Simulation summary

optB88-vdW//rev-vdW-DF2 run on atomic O adsorbed on Ir(211) precovered with 1.6 (Cp) per nm², 1.82 nm² cell (remark: the same calculation in rev-vdW-DF2 missed its lab check on clean surfaces; the clean surface's cell may differ in width) finished: coverage-induced change in adsorption energy from the clean surface (positive if weaker) = 0.01 eV
r2SCAN+rVV10//rev-vdW-DF2 run on Rh(CH2CHCH2)3 adsorbed on the Rh(111) surface precovered with 3.8 × 10^14 NH/cm², 1.57 nm² cell (remark: the same calculation in rev-vdW-DF2 missed its lab check on clean surfaces; it may split as it lands; the slab's lower magnetic state isn't used) finished: coverage-induced change in adsorption energy from the clean surface (positive if weaker) = 0.73 eV
RPBE//rev-vdW-DF2 run on RhF6 adsorbed on Si-terminated MnP-type RhSi(011) (axes b < a < c) precovered with 7.6 CH3 per nm², 1.58 nm² cell (remark: the same calculation in rev-vdW-DF2 missed its lab check on clean surfaces; the layer rearranges into a higher form than its reference, and a lower one may exist; it may split as it lands; the search may have missed a lower arrangement of the layer) finished: coverage-induced change in adsorption energy from the clean surface (positive if weaker) = 2.71 eV
rev-vdW-DF2 run on TiCl4 adsorbed on Al-terminated γ-TiAl(110) precovered with 6.6 C2H5 per nm², 1.37 nm² cell (remark: this method missed its lab check on clean surfaces; the surface itself rearranges; the program warned about an electronic state; an adsorbed state may be short-lived; may include a further rebuilding of the surface; it binds differently on the clean surface) finished: coverage-induced change in adsorption energy from the clean surface (positive if weaker) = 1.89 eV
RPBE//rev-vdW-DF2 run on CH3 on Co/Si-terminated CoSi(100) with 3.2 Me-amd nm⁻² preadsorbed, 1.56 nm² cell, Me-amd: N,N'-dimethylacetamidinate (remark: the same calculation in rev-vdW-DF2 missed its lab check on clean surfaces; the layer has a lower arrangement that the search missed; the clean surface's cell may differ in width) finished: coverage-induced change in adsorption energy from the clean surface (positive if weaker) = 0.58 eV
r2SCAN+rVV10//rev-vdW-DF2 run on Al(CH3)3 adsorbed on Al-terminated RuAl(100) precovered with 1.9 chd per nm², 1.61 nm² cell, chd: 1,3-cyclohexadiene (remark: the same calculation in rev-vdW-DF2 missed its lab check on clean surfaces; the clean surface's cell may differ in width) finished: coverage-induced change in adsorption energy from the clean surface (positive if weaker) = -0.07 eV
rev-vdW-DF2 run on atomic Cl adsorbed on Ni/Si-terminated NiSi(111) precovered with 1.9 (EtCp) per nm², 1.54 nm² cell (remark: this method missed its lab check on clean surfaces; the clean surface's cell may differ in width) finished: coverage-induced change in adsorption energy from the clean surface (positive if weaker) = -0.09 eV
RPBE//rev-vdW-DF2 run on Al(CH3)3 adsorbed on Al/Sc-terminated Al3Sc(111) precovered with 4.3 N(CH3)2 per nm², 1.16 nm² cell (remark: the same calculation in rev-vdW-DF2 missed its lab check on clean surfaces; the surface itself rearranges; it binds differently on the clean surface) finished: coverage-induced change in adsorption energy from the clean surface (positive if weaker) = 0.64 eV
rev-vdW-DF2 run on adsorbed SiH4 on tetragonal WSi2(112) (Si termination, 14.5 O/nm² preadsorbed), 1.24 nm² cell (remark: this method missed its lab check on clean surfaces; the surface itself rearranges; the layer has a lower arrangement that the search missed; may include a further rebuilding of the surface; it binds differently on the clean surface) finished: coverage-induced change in adsorption energy from the clean surface (positive if weaker) = -0.11 eV
rev-vdW-DF2 run on Co(NO) on Al/Co-terminated CoAl(110) with 11.0 preadsorbed O atoms/nm², 0.91 nm² cell (remark: this method missed its lab check on clean surfaces; it binds differently on the clean surface) finished: coverage-induced change in adsorption energy from the clean surface (positive if weaker) = 0.10 eV
rev-vdW-DF2 run on RuOF4 adsorbed on Ru(0001) with an F precoverage of 11.8 nm⁻², 1.02 nm² cell (remark: this method missed its lab check on clean surfaces; it binds differently on the clean surface) finished: coverage-induced change in adsorption energy from the clean surface (positive if weaker) = 4.36 eV
RPBE//rev-vdW-DF2 run on SiH2I2 adsorbed on Ni-terminated δ-Ni2Si(100) (axes b < a < c) precovered with 5.7 Cl per nm², 1.05 nm² cell (remark: the same calculation in rev-vdW-DF2 missed its lab check on clean surfaces; an adsorbed state may be short-lived; it may split as it lands; an adsorbate has partly split) finished: coverage-induced change in adsorption energy from the clean surface (positive if weaker) = 1.35 eV
r2SCAN+rVV10//rev-vdW-DF2 run on atomic O adsorbed on Si-terminated PtSi(011) (axes b < a < c) precovered with 15.8 Si per nm², 1.58 nm² cell (remark: the same calculation in rev-vdW-DF2 missed its lab check on clean surfaces; the surface itself rearranges; the search may have missed a lower arrangement of the layer) finished: coverage-induced change in adsorption energy from the clean surface (positive if weaker) = -0.65 eV
optB88-vdW//rev-vdW-DF2 run on CHOH adsorbed on Mo(110) precovered with 4.5 N(CH3)2 per nm², 1.12 nm² cell (remark: the same calculation in rev-vdW-DF2 missed its lab check on clean surfaces; an adsorbed state may be short-lived) finished: coverage-induced change in adsorption energy from the clean surface (positive if weaker) = 0.23 eV
RPBE//rev-vdW-DF2 run on SiH3SiH2SiH2 adsorbed on Br-precovered (7.4 nm⁻²) Si-terminated Mo3Si(110), 1.35 nm² cell (remark: the same calculation in rev-vdW-DF2 missed its lab check on clean surfaces; an adsorbate has partly split) finished: coverage-induced change in adsorption energy from the clean surface (positive if weaker) = 2.39 eV
rev-vdW-DF2 run on Co(EtCp)2 adsorbed on Si-terminated CoSi2(111) precovered with 6.1 Co per nm², 1.49 nm² cell (remark: this method missed its lab check on clean surfaces; includes a transfer of charge that depends on the cell, and is probably overstated; it binds differently on the clean surface) finished: coverage-induced change in adsorption energy from the clean surface (positive if weaker) = -0.26 eV
r2SCAN+rVV10//rev-vdW-DF2 run on NbF5 adsorbed on Si-terminated NbSi2(10-12) precovered with 3.3 N(CH3)2 per nm², 1.53 nm² cell (remark: the same calculation in rev-vdW-DF2 missed its lab check on clean surfaces; the surface itself rearranges; an adsorbed state may be short-lived; a ligand has nearly left the adsorbed molecule; the search may have missed a lower arrangement of the layer) finished: coverage-induced change in adsorption energy from the clean surface (positive if weaker) = -0.23 eV
r2SCAN+rVV10//rev-vdW-DF2 run on Ru/Si-terminated CsCl-type RuSi(110) precovered with 12.3 F per nm², with SiH2I2 adsorbed, 0.97 nm² cell (remark: the same calculation in rev-vdW-DF2 missed its lab check on clean surfaces; the surface itself rearranges; the layer rearranges into a lower form than its reference; an adsorbed state may be short-lived; it may split as it lands; the layer has a lower arrangement that the search missed; may include a further rebuilding of the surface; it binds differently on the clean surface) finished: coverage-induced change in adsorption energy from the clean surface (positive if weaker) = 1.34 eV
rev-vdW-DF2 run on SiH2 on IrSi(011) (axes b < a < c), Si termination, precovered with 15.3 Si per nm², 1.57 nm² cell (remark: this method missed its lab check on clean surfaces; the surface itself rearranges; an adsorbed state may be short-lived; the layer is metastable) finished: coverage-induced change in adsorption energy from the clean surface (positive if weaker) = 0.56 eV
r2SCAN+rVV10//rev-vdW-DF2 run on AlH(CH3)2 adsorbed on Al-terminated Al3Ta(110) precovered with 17.2 F per nm², 1.4 nm² cell (remark: the same calculation in rev-vdW-DF2 missed its lab check on clean surfaces; the surface itself rearranges; an adsorbed state may be short-lived; it may split as it lands; the layer has a lower arrangement that the search missed; may include a further rebuilding of the surface; the layer is metastable; it binds differently on the clean surface) finished: coverage-induced change in adsorption energy from the clean surface (positive if weaker) = 1.41 eV
rev-vdW-DF2 run on adsorbed SiHI2 on tetragonal MoSi2(112) (Si termination, 5.6 I/nm² preadsorbed), 1.24 nm² cell (remark: this method missed its lab check on clean surfaces; the surface itself rearranges; the layer rearranges into a higher form than its reference, and a lower one may exist; an adsorbed state may be short-lived; the search may have missed a lower arrangement of the layer) finished: coverage-induced change in adsorption energy from the clean surface (positive if weaker) = 1.22 eV
r2SCAN+rVV10//rev-vdW-DF2 run on adsorbed TiI4 on the silicon-terminated (111) surface of C54-phase TiSi2 already bearing 5.9 iodine adatoms per square nanometer, 1.36 nm² cell (remark: the same calculation in rev-vdW-DF2 missed its lab check on clean surfaces; an adsorbed state may be short-lived; the layer has a lower arrangement that the search missed; it binds differently on the clean surface) finished: coverage-induced change in adsorption energy from the clean surface (positive if weaker) = 0.82 eV
r2SCAN+rVV10//rev-vdW-DF2 run on SiH2I2 adsorbed on Si-terminated TaSi2(10-12) precovered with 6.5 I per nm², 1.53 nm² cell (remark: the same calculation in rev-vdW-DF2 missed its lab check on clean surfaces; the surface itself rearranges; an adsorbed state may be short-lived; it may split as it lands; the search may have missed a lower arrangement of the layer; it binds differently on the clean surface) finished: coverage-induced change in adsorption energy from the clean surface (positive if weaker) = 0.59 eV